SnNa4S4 (space group P-421c)
functional: r²SCANh
magnetic moment per atom: 0.0 μB per atom

LuBi2Se4Cl (space group C2/m)
functional: r²SCAN+D3
magnetic moment per atom: 0.0 μB per atom

BiSc2 (space group I4/mmm)
functional: DFT (r2SCAN)
magnetic moment per atom: 0.5 μB per atom

K2VO5F (space group Pnma)
functional: DFT (r2SCAN)
magnetic moment per atom: 0.0 μB per atom

ReLiNF5 (space group P-1)
functional: DFT (r2SCAN)
magnetic moment per atom: 0.0 μB per atom

Ta2Ti2UN5 (space group R-3m)
functional: DFT (r2SCAN)
magnetic moment per atom: 0.0 μB per atom

stannite-type ZnAg2GeS4
functional: HSEsol
magnetic moment per atom: 0.0 μB per atom

Bi2Sr2Ra (space group C2/c)
functional: r²SCAN+rVV10
magnetic moment per atom: 0.0 μB per atom

Ni3ReSc2Lu2 (space group Pn-3m)
functional: DFT (r2SCAN)
magnetic moment per atom: 0.0 μB per atom

ZnNaN (space group P63mc)
functional: DFT (r2SCAN)
magnetic moment per atom: 0.0 μB per atom

melilite-type MgBa2Ge2O7
functional: DFT (r2SCAN)
magnetic moment per atom: 0.0 μB per atom

Mg5CdSn3 (space group P3m1)
functional: DFT (r2SCAN)
magnetic moment per atom: 0.0 μB per atom

YbCsBr3 (space group Pnma)
functional: r²SCAN+rVV10
magnetic moment per atom: 0.0 μB per atom

Re2WC (space group Pnma)
functional: DFT (r2SCAN)
magnetic moment per atom: 0.0 μB per atom

ZrNaK3O4 (space group P-43m)
functional: hybrid DFT (HSE06)
magnetic moment per atom: 0.0 μB per atom

Cu2Mg4Ba3Ge6 (space group I4/mmm)
functional: DFT (r2SCAN)
magnetic moment per atom: 0.0 μB per atom

TiH3 (space group P63/mmc)
functional: DFT (r2SCAN)
magnetic moment per atom: 0.0 μB per atom

CrLi3H5 (space group P4/mbm)
functional: DFT (r2SCAN)
magnetic moment per atom: 0.0 μB per atom

Th2SbN2 (space group Cmce)
functional: DFT (PBE)
magnetic moment per atom: 0.0 μB per atom

MnKS2 (space group I-42d)
functional: DFT (r2SCAN)
magnetic moment per atom: 0.0 μB per atom

Rb2CrO3 (space group C2/m)
functional: r²SCAN+U
magnetic moment per atom: 0.0 μB per atom

CrSbS (space group P213)
functional: r²SCAN+rVV10
magnetic moment per atom: 1.0 μB per atom

InOsTh (space group Pnma)
functional: DFT (r2SCAN)
magnetic moment per atom: 0.0 μB per atom

PtYGe (space group P63/mmc)
functional: DFT (r2SCAN)
magnetic moment per atom: 0.0 μB per atom

HgCs3Cl5 (space group I4/mcm)
functional: r²SCAN+rVV10
magnetic moment per atom: 0.0 μB per atom

NiCoCa2Ge4 (space group P21/m)
functional: DFT (r2SCAN)
magnetic moment per atom: 0.0 μB per atom

MnPd2F6 (space group Pnnm)
functional: r²SCAN+U
magnetic moment per atom: 0.0 μB per atom

AlCuTaH (space group P4/nmm)
functional: DFT (r2SCAN)
magnetic moment per atom: 0.0 μB per atom

Pr2BeSb4 (space group P-4m2)
functional: r²SCAN+rVV10
remark: 4f moments left out
magnetic moment per atom: 0.0 μB per atom

MgBe5N4 (space group P2/m)
functional: DFT (PBE)
magnetic moment per atom: 0.0 μB per atom

K9(CN2)4(N3) (space group P-1)
functional: DFT (r2SCAN)
magnetic moment per atom: 0.0 μB per atom

Si3N2H7Br7 (space group P1)
functional: r²SCAN+D4
magnetic moment per atom: 0.0 μB per atom